DFT results

With r2SCAN meta-GGA, we obtain for a (10-10) slab of Bi2CuNi (P-3m1) (spin-restricted) a WF of 4.22 eV.
Calculations on the (331) surface of NiPtAl2 (Fm-3m) (no spin) with r2SCAN meta-GGA yield a WF of 4.66 eV.
Calculations on a (101) slab of PdY (Cmcm) with r2SCAN meta-GGA yield a WF of 3.30 eV.
Calculations on a (120) slab of Hf3Ge2As4 (Pnma) with r2SCAN+rVV10 yield a WF of 4.46 eV.
Calculations on a (112) slab of Zn2PtTa4 (Cmmm) with r2SCAN meta-GGA yield a WF of 4.28 eV.
With r2SCAN meta-GGA, we obtain for a (103) slab of OsTa2 (I4/mmm) a WF of 4.62 eV.
Calculations on a (001) slab of BiNb2Ta (P4/nmm) with r2SCAN+rVV10 yield a WF of 4.09 eV.
Calculations on a (101) slab of GaCoLu (Pnma) with r2SCAN meta-GGA yield a WF of 3.37 eV.
Calculations on the (0001) surface of BaPdPt2 (R-3m) with DFT (PBEsol) yield a WF of 2.27 eV.
With r2SCAN meta-GGA, we obtain for a (010) slab of CrB-type NiB (spin-restricted) a WF of 5.07 eV.
Calculations on a (11-3) slab of InPt2Sr2 (C2/c) with r2SCAN+rVV10 yield a WF of 3.08 eV.
With r2SCAN meta-GGA, we obtain for a (103) slab of Sn5PbPd3 (P4/nmm) a WF of 4.22 eV.